{"formula": "missing O atom near the interface of amorphous HfO2 with amorphous In3GaZn2O8", "case": "2.5 Å deep in the a-In3GaZn2O8 layer measured from interface 1, bonded to 3 In and 1 Zn", "xc": "HISS", "remark": "one site in one model; shallow levels aren't counted; a lower structure may be missing", "stable defect charge at EF − EV = 0, with EV that of a-In3GaZn2O8 [e]": 2, "stable charge state with the Fermi level at the conduction band minimum of a-In3GaZn2O8 [e]": 0.00}